Calculated properties

compound	case	method	mean in-plane stiffness (2D Young's modulus) [N/m]
calcium iodide (CaI2)	ultrathin sheet	PBEsol	17.36
indium monoselenide (InSe)	ultrathin sheet	PBEsol	49.85
bismuth selenide (Bi2Se3)	ultrathin sheet	PBEsol	61.95
MoSSe	ultrathin sheet	PBEsol	119.2
tungsten diselenide (WSe2)	ultrathin sheet	PET-MAD-S 1.6+D3(BJ) (machine-learned potential)	109.7
ZrS2	sheet	PET-OMAD-S (machine-learned potential)	67.87
tungsten dioxide (WO2)	ultrathin sheet	PBE	239.2
boron nitride (BN)	ultrathin sheet	r2SCAN	289.9
yttrium sulfide (Y2S3)	ultrathin sheet	PET-OMat-S+D3(BJ) (machine-learned potential)	74.53
GeSe	sheet	PBE	30.75
hafnium nitride chloride (HfNCl)	ultrathin sheet	PBE	124.3
Sn4N4Cl3Br	ultrathin sheet	PET-MAD-S 1.6 (machine-learned potential)	132.1